Calculated properties

Compound  System  Method  Remark  Result
polar Pca2₁ phase of HfO<sub>2</sub> with 6.25 cat.% Gd and 6.25 cat.% Nb  stress-free, one quasi-random Hf28Gd2Nb2O64 cell, uniform polarization reversal through the tetragonal structure  GGA-PBEsol  not checked against measurements; probably an upper bound  switching barrier 58.8 meV per formula unit
polar Pca2₁ phase of HfO<sub>2</sub> with 12.5 cat.% Lu and 12.5 cat.% Ta  stress-free, one quasi-random Hf24Lu4Ta4O64 cell, uniform polarization reversal with oxygen crossing the cation planes, through Pbcm  GGA-PBEsol  not checked against measurements  switching barrier 158.7 meV per formula unit; energy of the reversed state relative to the start, with the dopants left in place 0.0 meV per formula unit; spontaneous polarization (half the charge switched along c) 67.5 μC/cm²
wz-ZnO with a cation-site Ca concentration of 25%  stress-free, one quasi-random Zn36Ca12O48 cell, lowest unconstrained path found for polarization reversal in 48 formula units  HSE06 on r2SCAN+rVV10 geometries  not checked against measurements  switching barrier 41.1 meV per formula unit
polar Pca2₁ phase of ZrO<sub>2</sub> with 6.25 cat.% Y and compensating vacancies on 1.56% of O sites  (001) film at -2% biaxial strain, one quasi-random Zr30Y2O63 cell, lowest unconstrained path found for polarization reversal in 32 formula units  r2SCAN meta-GGA  not checked against measurements  switching barrier 26.3 meV per formula unit
polar Pca2₁ phase of ZrO<sub>2</sub> with 3.12 cat.% Co and compensating vacancies on 1.56% of O sites  stress-free, one quasi-random Zr31CoO63 cell, uniform polarization reversal with the polar and spacer layers swapping roles  r2SCAN+rVV10  not checked against measurements  switching barrier 41.6 meV per formula unit; energy of the reversed state relative to the start, with the dopants left in place 20.2 meV per formula unit; spontaneous polarization (half the charge switched along c) 50.2 μC/cm²
Zn/V co-substituted wurtzite AlN with cation-site fractions of 4.17% Zn and 2.08% V  stress-free, one quasi-random Al45Zn2VN48 cell, lowest unconstrained path found for polarization reversal in 48 formula units  GGA-PBEsol  not checked against measurements  switching barrier 88.2 meV per formula unit
wurtzite GaN with Lu on 16.7% of the cation sites  (0001) film at -3% biaxial strain, one quasi-random Ga40Lu8N48 cell, lowest unconstrained path found for polarization reversal in 48 formula units  r2SCAN+rVV10  not checked against measurements  switching barrier 111.8 meV per formula unit
aluminum- and scandium-doped Pca2_1 ZrO<sub>2</sub> with the two dopants on 3.12% and 3.12% of the cation sites respectively and 1.56% of the O sites vacant for charge compensation  stress-free, one quasi-random Zr30AlScO63 cell, uniform polarization reversal with the polar and spacer layers swapping roles  DFT-LDA  not checked against measurements  switching barrier 37.8 meV per formula unit; energy of the reversed state relative to the start, with the dopants left in place 24.8 meV per formula unit; spontaneous polarization (half the charge switched along c) 50.2 μC/cm²
polar Pca2₁ phase of ZrO<sub>2</sub> with 3.12 cat.% Ba and compensating vacancies on 1.56% of O sites  (001) film at +3% biaxial strain, one quasi-random Zr31BaO63 cell, uniform polarization reversal with the polar and spacer layers swapping roles  r2SCAN+rVV10  not checked against measurements; the path passes a structure below both polar states  switching barrier 14.4 meV per formula unit
ZrO<sub>2</sub>, polar orthorhombic phase (Pca21)  (111) film at 0% biaxial strain, lowest unconstrained path found for polarization reversal in 32 formula units  DFT-LDA  not checked against measurements  switching barrier 39.4 meV per formula unit
polar Pca2₁ phase of ZrO<sub>2</sub> with 3.12 cat.% Ca and compensating vacancies on 1.56% of O sites  (001) film at 0% biaxial strain, one quasi-random Zr31CaO63 cell, uniform polarization reversal with oxygen crossing the cation planes, through Pbcm  r2SCAN meta-GGA  not checked against measurements  switching barrier 146.0 meV per formula unit; energy of the reversed state relative to the start, with the dopants left in place -0.1 meV per formula unit; spontaneous polarization (half the charge switched along c) 66.5 μC/cm²
polar orthorhombic (Pca21) ZrO2 with Gd on 6.25% of the cation sites and compensating vacancies on 1.56% of the O sites  (001) film at +1% biaxial strain, one quasi-random Zr30Gd2O63 cell, uniform polarization reversal with the polar and spacer layers swapping roles  r2SCAN+rVV10  not checked against measurements  switching barrier 21.5 meV per formula unit; energy of the reversed state relative to the start, with the dopants left in place 2.3 meV per formula unit; spontaneous polarization (half the charge switched along c) 44.3 μC/cm²
wz-AlN with a cation-site In concentration of 16.7%  (0001) film at -1% biaxial strain, one quasi-random Al40In8N48 cell, lowest unconstrained path found for polarization reversal in 48 formula units  HSE06 on r2SCAN+rVV10 geometries  not checked against measurements  switching barrier 97.3 meV per formula unit
wurtzite AlN with Sc on 41.7% of the cation sites  (0001) film at -2% biaxial strain, one quasi-random Al28Sc20N48 cell, uniform polarization reversal through the layered hexagonal structure  r2SCAN+rVV10  not checked against measurements  switching barrier 311.7 meV per formula unit; energy of the reversed state relative to the start, with the dopants left in place -2.8 meV per formula unit
polar orthorhombic (Pca21) Hf0.5Zr0.5O2 with Sc on 6.25% of the cation sites and Ta on 6.25% of the cation sites  stress-free, one quasi-random Hf14Zr14Sc2Ta2O64 cell, uniform polarization reversal with oxygen crossing the cation planes, through Pbcm  DFT-LDA  not checked against measurements  switching barrier 144.4 meV per formula unit; energy of the reversed state relative to the start, with the dopants left in place 0.5 meV per formula unit; spontaneous polarization (half the charge switched along c) 67.0 μC/cm²
polar orthorhombic (Pca21) ZrO2 with Nb on 12.5% of the cation sites and N on 6.25% of the anion sites  stress-free, one quasi-random Zr28Nb4O60N4 cell, uniform polarization reversal with the polar and spacer layers swapping roles  HSE06 on r2SCAN+rVV10 geometries  not checked against measurements  switching barrier 56.9 meV per formula unit
polar Pca2₁ phase of ZrO<sub>2</sub> with 3.12 cat.% Mg and compensating vacancies on 1.56% of O sites  (001) film at 0% biaxial strain, one quasi-random Zr31MgO63 cell, lowest unconstrained path found for polarization reversal in 32 formula units  GGA-PBEsol  not checked against measurements; the path passes a structure below both polar states  switching barrier 27.7 meV per formula unit
polar Pca2₁ phase of HfO<sub>2</sub> with 12.5 cat.% Gd and 12.5 cat.% Ta  stress-free, one quasi-random Hf24Gd4Ta4O64 cell, uniform polarization reversal with the polar and spacer layers swapping roles  GGA-PBEsol  not checked against measurements; another path to the same state is lower  switching barrier 66.6 meV per formula unit
wz-GaN with a cation-site Y concentration of 8.33%  (0001) film at 0% biaxial strain, one quasi-random Ga44Y4N48 cell, uniform polarization reversal through the layered hexagonal structure  r2SCAN+rVV10  not checked against measurements  switching barrier 507.9 meV per formula unit; energy of the reversed state relative to the start, with the dopants left in place 0.4 meV per formula unit
polar Pca2₁ phase of HfO<sub>2</sub> with 3.12 cat.% Ca and compensating vacancies on 1.56% of O sites  stress-free, one quasi-random Hf31CaO63 cell, uniform polarization reversal with the polar and spacer layers swapping roles  r2SCAN+rVV10  not checked against measurements; another path to the same state is lower  switching barrier 101.6 meV per formula unit
polar Pca2₁ phase of Hf<sub>0.5</sub>Zr<sub>0.5</sub>O<sub>2</sub> with 6.25 cat.% Dy and compensating vacancies on 1.56% of O sites  stress-free, one quasi-random Hf15Zr15Dy2O63 cell, uniform polarization reversal through the tetragonal structure  r2SCAN+rVV10  not checked against measurements  switching barrier 47.2 meV per formula unit; energy of the reversed state relative to the start, with the dopants left in place 17.9 meV per formula unit; spontaneous polarization (half the charge switched along c) 48.8 μC/cm²
polar Pca2₁ phase of ZrO<sub>2</sub> with 6.25 cat.% Sm and compensating vacancies on 1.56% of O sites  stress-free, one quasi-random Zr30Sm2O63 cell, lowest unconstrained path found for polarization reversal in 32 formula units  r2SCAN+rVV10  not checked against measurements  switching barrier 28.4 meV per formula unit
wurtzite Al<sub>0.67</sub>Sc<sub>0.33</sub>N alloyed with Mg at 4.17% of the metal sites and O at 4.17% of the non-metal sites  stress-free, one quasi-random Al30Sc16Mg2N46O2 cell, uniform polarization reversal through the layered hexagonal structure  DFT-LDA  not checked against measurements  switching barrier 37.1 meV per formula unit; energy of the reversed state relative to the start, with the dopants left in place 6.2 meV per formula unit
wurtzite polymorph of Al<sub>0.83</sub>Sc<sub>0.17</sub>N with 4.17 vacancies per 100 cation sites charge-balanced by 4.17 vacancies per 100 N sites  stress-free, one quasi-random Al38Sc8N46 cell, lowest unconstrained path found for polarization reversal in 48 formula units  HSE06 on r2SCAN+rVV10 geometries  not checked against measurements  switching barrier 45.6 meV per formula unit
polar Pca2₁ phase of Hf<sub>0.5</sub>Zr<sub>0.5</sub>O<sub>2</sub> with 6.25 cat.% Y and compensating vacancies on 1.56% of O sites  (001) film at +3% biaxial strain, one quasi-random Hf15Zr15Y2O63 cell, lowest unconstrained path found for polarization reversal in 32 formula units  GGA-PBEsol  not checked against measurements; the path passes a structure below both polar states; its saddle is one of uniform reversal  switching barrier 14.6 meV per formula unit
polar Pca2₁ phase of Hf<sub>0.5</sub>Zr<sub>0.5</sub>O<sub>2</sub> with 18.8 cat.% Ga and compensating vacancies on 4.69% of O sites  stress-free, one quasi-random Hf13Zr13Ga6O61 cell, lowest unconstrained path found for polarization reversal in 32 formula units  GGA-PBEsol  not checked against measurements  switching barrier 74.7 meV per formula unit
wz-Ga<sub>0.75</sub>Sc<sub>0.25</sub>N with a cation-site B concentration of 4.17%  stress-free, one quasi-random Ga34Sc12B2N48 cell, lowest unconstrained path found for polarization reversal in 48 formula units  DFT-LDA  not checked against measurements  switching barrier 85.9 meV per formula unit
polar Pca2₁ phase of HfO<sub>2</sub> with 12.5 cat.% Yb and compensating vacancies on 3.12% of O sites  stress-free, one quasi-random Hf28Yb4O62 cell, uniform polarization reversal with oxygen crossing the cation planes, through Pbcm  r2SCAN+rVV10  not checked against measurements  switching barrier 183.4 meV per formula unit; energy of the reversed state relative to the start, with the dopants left in place 18.4 meV per formula unit; spontaneous polarization (half the charge switched along c) 70.0 μC/cm²
polar Pca2₁ phase of Hf<sub>0.5</sub>Zr<sub>0.5</sub>O<sub>2</sub> with 6.25 cat.% Al and compensating vacancies on 1.56% of O sites  (001) film at -2% biaxial strain, one quasi-random Hf15Zr15Al2O63 cell, uniform polarization reversal through the tetragonal structure  r2SCAN meta-GGA  not checked against measurements  switching barrier 60.6 meV per formula unit; energy of the reversed state relative to the start, with the dopants left in place 41.5 meV per formula unit; spontaneous polarization (half the charge switched along c) 49.8 μC/cm²
polar Pca2₁ phase of ZrO<sub>2</sub> with 6.25 cat.% Sc and compensating vacancies on 1.56% of O sites  (001) film at +3% biaxial strain, one quasi-random Zr30Sc2O63 cell, uniform polarization reversal with oxygen crossing the cation planes, through Pbcm  HSE06 on r2SCAN+rVV10 geometries  not checked against measurements  switching barrier 188.5 meV per formula unit
wurtzite AlN with Sc on 20.8% of the cation sites  stress-free, one quasi-random Al38Sc10N48 cell, uniform polarization reversal through the layered hexagonal structure  HSE06 on r2SCAN+rVV10 geometries  not checked against measurements  switching barrier 136.9 meV per formula unit
wurtzite Al0.75Sc0.25N with Y on 12.5% of the cation sites  stress-free, one quasi-random Al30Sc12Y6N48 cell, uniform polarization reversal through the layered hexagonal structure  r2SCAN+rVV10  not checked against measurements  switching barrier 116.5 meV per formula unit; energy of the reversed state relative to the start, with the dopants left in place 9.5 meV per formula unit